Calculated properties

Formula	System	Method	Remark	Result
4H-SiC	pair made of B on the Si site and a C interstitial (B(Si)–Cᵢ), 4H polytype, charge state +1, point group Cs	PBEsol at r²SCAN's lattice	-	defect bond length d_B-C (shortest) 1.464 angstrom
Si	pair made of substitutional B and C at an interstitial site (B(Si)–Cᵢ), charge state +1, C_3v symmetry	HSE06 at r²SCAN's lattice	the structure may be metastable in r2SCAN	bond length r(B–C) at the defect centre (64-site cell, one-point Brillouin-zone sampling) 1.419 angstrom